- the reaction AlBrCl2* → AlBrCl* + Cl* on Al-terminated D023-ZrAl3(110): harmonic transition-state theory on optB88-vdW//rev-vdW-DF2 (remark: the same calculation in rev-vdW-DF2 missed its lab check on barriers) log10(k1/s⁻¹), forward step, T = 200 °C 11.5, log10(k1/s⁻¹), forward step, T = 300 °C 11.7, log10(k1/s⁻¹), forward step, T = 400 °C 11.9, log10 of the site-normalized backward rate constant in s⁻¹ at unit coverages, 300 °C 11.2, log10 of the reaction probability per incident gas molecule at 300 °C 0.0
- the reaction SiH3Cl* → SiH3* + Cl* on Si-terminated PtSi(011) (axes b < a < c) precovered with 15.8 Si per nm², 1.58 nm² cell: harmonic transition-state theory on r²SCAN+rVV10//rev-vdW-DF2 (remark: the same calculation in rev-vdW-DF2 missed its lab check on clean surfaces' barriers; the search may have missed a lower arrangement of the layer) log10(k1/s⁻¹), forward step, T = 200 °C 6.7, log10(k1/s⁻¹), forward step, T = 300 °C 7.5, log10(k1/s⁻¹), forward step, T = 400 °C 8.1, log10 of the reaction probability per incident gas molecule at 300 °C -4.5
- dissociation of adsorbed HF into adsorbed F and H on Al-terminated Al3Ti(110) precovered with 15.0 F per nm², supercell area of 1.4 nm²: harmonic transition-state theory on RPBE//rev-vdW-DF2 (remark: the surface itself rearranges; the layer rearranges into a lower form than its reference; the layer has a lower arrangement that the search missed; the barrier may be too high, as the path starts above the reactants' lowest state; counts from the reactant's rearranged layer; the top may be too high, as its layer is in a higher form than the reactant's; may include a further rebuilding of the surface; a lower path, on which other bonds change too, may exist; the saddle is mainly another motion than the bond's breaking) log10(k1/s⁻¹), forward step, T = 200 °C -9.7, log10(k1/s⁻¹), forward step, T = 300 °C -6.0, log10(k1/s⁻¹), forward step, T = 400 °C -3.5
- surface reaction *HF → *F + *H on the Ru(0001) surface already carrying 11.8 fluorine atoms per nm², supercell area of 1.02 nm²: harmonic transition-state theory on RPBE//rev-vdW-DF2 (remark: an adsorbed state may be short-lived) log10(k1/s⁻¹), forward step, T = 200 °C -4.6, log10(k1/s⁻¹), forward step, T = 300 °C -1.4, log10(k1/s⁻¹), forward step, T = 400 °C 0.8
- the reaction SiH3N(CH3)2* → N(CH3)2* + SiH3* on Si-terminated CoSi2(111) precovered with 9.0 Cl per nm², 1.12 nm² cell: harmonic transition-state theory on r²SCAN+rVV10//rev-vdW-DF2 (remark: the same calculation in rev-vdW-DF2 missed its lab check on clean surfaces' barriers; the surface itself rearranges; the layer rearranges into a higher form than its reference, and a lower one may exist; may include a further rebuilding of the surface; a lower path may have been missed; no saddle, and the path may rise further; may be too fast, as any rise to the separated fragments isn't counted) log10(k1/s⁻¹), forward step, T = 200 °C -17.4, log10(k1/s⁻¹), forward step, T = 300 °C -12.0, log10(k1/s⁻¹), forward step, T = 400 °C -8.3, log10 of the reactive sticking coefficient at 300 °C, neglecting site blocking by the layer -24.8
- the reaction ScI3* → ScI2* + I* on Al/Sc-terminated Al3Sc(111) precovered with 16.4 Al per nm², 1.16 nm² cell: harmonic transition-state theory on optB88-vdW//rev-vdW-DF2 (remark: the same calculation in rev-vdW-DF2 missed its lab check on clean surfaces' barriers; the surface itself rearranges; the barrier may be too high, as the path starts above the reactants' lowest state; the saddle has no imaginary mode on a rigid slab; the saddle is mainly another motion than the bond's breaking; may be too fast, as any rise to the separated fragments isn't counted) log10(k1/s⁻¹), forward step, T = 200 °C 3.5, log10(k1/s⁻¹), forward step, T = 300 °C 5.0, log10(k1/s⁻¹), forward step, T = 400 °C 6.1
- CH3CH2I* → C2H5* + I* on Pt(111): harmonic transition-state theory on RPBE//rev-vdW-DF2 (remark: further bonds break past the saddle) log10(k1/s⁻¹), forward step, T = 200 °C 10.0, log10(k1/s⁻¹), forward step, T = 300 °C 10.5, log10(k1/s⁻¹), forward step, T = 400 °C 10.8, log10 of the site-normalized backward rate constant in s⁻¹ at unit coverages, 300 °C 2.1, log10 of the reaction probability per incident gas molecule at 300 °C -4.8
- CHCHCHC* dissociation to CCHCHC* + H* over the hexagonal MoSi2(10-11) surface with Si termination: harmonic transition-state theory on rev-vdW-DF2 (remark: this method missed its lab check on barriers; the surface itself rearranges; a much lower path may exist) log10(k1/s⁻¹), forward step, T = 200 °C 4.1, log10(k1/s⁻¹), forward step, T = 300 °C 5.8, log10(k1/s⁻¹), forward step, T = 400 °C 7.0, log10 of the site-normalized backward rate constant in s⁻¹ at unit coverages, 300 °C 5.9
- the reaction cyclo[CH2CH2CH2CH2CH2]* → cyclo[CH2CH2CH2CH2CH]* + H* on Sc/Si-terminated ScSi(010) (axes c < a < b): harmonic transition-state theory on RPBE//rev-vdW-DF2 (remark: the reactant is unbound in this method, so this means little) log10(k1/s⁻¹), forward step, T = 200 °C 1.2, log10(k1/s⁻¹), forward step, T = 300 °C 3.2, log10(k1/s⁻¹), forward step, T = 400 °C 4.7
- Si3H8* → SiH3SiHSiH3* + H* elementary reaction on Si-terminated IrSi ((011) facet, axes b < a < c) with an F precoverage of 5.1 per nm², supercell area of 1.57 nm²: harmonic transition-state theory on RPBE//rev-vdW-DF2 (remark: an adsorbed state may be short-lived; it may split as it lands; the saddle is mainly another motion than the bond's breaking; the reactant is unbound in this method, so this means little) log10(k1/s⁻¹), forward step, T = 200 °C 10.9, log10(k1/s⁻¹), forward step, T = 300 °C 11.2, log10(k1/s⁻¹), forward step, T = 400 °C 11.4
- elementary step Ir(acac)(CO)2* → Ir(acac)(CO)* + CO* on the iridium (211) surface predosed with 5.5 H per nm², 1.82 nm² cell, acac: acetylacetonate: harmonic transition-state theory on RPBE//rev-vdW-DF2 (remark: an adsorbed state may be short-lived; may be too fast, as any rise to the separated fragments isn't counted) log10(k1/s⁻¹), forward step, T = 200 °C 12.8, log10(k1/s⁻¹), forward step, T = 300 °C 12.8, log10(k1/s⁻¹), forward step, T = 400 °C 12.7
- dissociation of adsorbed Mo(CH2CHCHCH2)3 into adsorbed Mo(CH2CHCHCH2)2(CH2CHCHCH) and H on H-precovered Mo(110) (11.4 H atoms per nm²), supercell area of 1.75 nm²: harmonic transition-state theory on rev-vdW-DF2 (remark: this method missed its lab check on clean surfaces' barriers; the barrier may be far too high, as the path may not begin at the reactant's lowest pose; may be too fast, as any rise to the separated fragments isn't counted) log10(k1/s⁻¹), forward step, T = 200 °C 3.1, log10(k1/s⁻¹), forward step, T = 300 °C 4.8, log10(k1/s⁻¹), forward step, T = 400 °C 6.1, log10 of the reactive sticking coefficient at 300 °C, neglecting site blocking by the layer 0.0
- the reaction Rh(acac)(cod)* + O* → Rh(CH3C(O)CHC(CH2)O)(cod)* + OH* on Rh(111) precovered with 5.1 O per nm², 1.57 nm² cell, acac: acetylacetonate, cod: 1,5-cyclooctadiene: harmonic transition-state theory on rev-vdW-DF2 (remark: this method missed its lab check on clean surfaces' barriers; may be too fast, as any rise to the separated fragments isn't counted) log10 of the forward rate constant in site⁻¹ s⁻¹ at 200 °C and unit coverages 6.0, log10 of the forward rate constant in site⁻¹ s⁻¹ at 300 °C and unit coverages 7.1, log10 of the forward rate constant in site⁻¹ s⁻¹ at 400 °C and unit coverages 8.0
- decomposition of SiCl2CH2CHCH2* into SiClCH2CHCH2* and Cl* over Ni/Si-terminated NiSi(010) (lattice constants ordered b < a < c): harmonic transition-state theory on rev-vdW-DF2 (remark: this method missed its lab check on barriers) log10(k1/s⁻¹), forward step, T = 200 °C 9.8, log10(k1/s⁻¹), forward step, T = 300 °C 10.3, log10(k1/s⁻¹), forward step, T = 400 °C 10.7, log10 of the site-normalized backward rate constant in s⁻¹ at unit coverages, 300 °C 8.3
- the reaction WF6* + Si(CH3)3* → WF5* + SiF(CH3)3* on W(110): harmonic transition-state theory on RPBE//rev-vdW-DF2 (remark: an adsorbed state has a lower form, perhaps behind a barrier; the path may rise further; a lower path, on which other bonds change too, may exist; only an estimate, as no saddle converged; further bonds break past the saddle) log10 of the forward rate constant in site⁻¹ s⁻¹ at 200 °C and unit coverages 3.5, log10 of the forward rate constant in site⁻¹ s⁻¹ at 300 °C and unit coverages 5.1, log10 of the forward rate constant in site⁻¹ s⁻¹ at 400 °C and unit coverages 6.3
- the reaction Si3H8* → SiH3SiH2* + SiH3* on Si-terminated MnP-type RhSi(011) (axes b < a < c) precovered with 4.4 PF3 per nm², 1.58 nm² cell: harmonic transition-state theory on optB88-vdW//rev-vdW-DF2 (remark: the same calculation in rev-vdW-DF2 missed its lab check on clean surfaces' barriers; it may split as it lands; only an estimate, as no saddle converged) log10(k1/s⁻¹), forward step, T = 200 °C 3.7, log10(k1/s⁻¹), forward step, T = 300 °C 5.0, log10(k1/s⁻¹), forward step, T = 400 °C 6.0